{"formula": "P6222 NbSi2(10-10) on P-4m2 AlInP2(112) [zincblende (110)]", "xc": "r2SCAN+rVV10", "remark": "this method failed a lab check: work of separation", "work of separation [J m⁻²]": 1.90}
{"formula": "Pb(001) coating on MoN-terminated MoN(112̄0)", "xc": "r2SCAN+rVV10", "work of separation [J m⁻²]": 1.55, "W_ad (capped at 2γ_metal) [J m⁻²]": 0.93, "θ_c [°]": 0, "interface distance d_int [Å]": 2.30}
{"formula": "Pbcn Mo2C(010) on I-42m Cu2ZnGeSe4(101)", "xc": "r2SCAN+rVV10", "remark": "this method failed a lab check: work of separation", "work of separation [J m⁻²]": 2.60}
{"formula": "ZrSe₂(0001) [P3̄m1] grown on Bi₂O₂S(110) [Pnnm]", "xc": "r2SCAN+rVV10", "work of separation [J m⁻²]": 0.33, "minimum interfacial distance [Å]": 3.32, "dipole-induced potential shift at the interface [eV]": 0.68}